ordered In0.5Al0.5Te in R3m | r²SCAN | bulk modulus B: 17 GPa
Ag2BeSiO4 in I-4 | r²SCAN | E_form: -1.94 eV per atom